Simulation summary

a-InGaZnO4, O atom (bonded to 2 In, 1 Ga and 1 Zn; 2.77 Å from the defect) at an O vacancy holding one H (charge -1; as H on metal; the missing O was bonded to 1 In, 1 Ga and 1 Zn; nearest metals In at 1.6 Å, Ga at 1.7 Å, Zn at 2.5 Å, Zn at 2.7 Å and Ga at 3.7 Å) by LAK on r2SCAN geometries (remark: such values missed their lab check; a learned potential made the glass; metals trap two of the electrons, and in HSE06 such forms are almost never as stable as charge +1) -> ¹⁷O quadrupolar coupling constant C_Q -2.91 MHz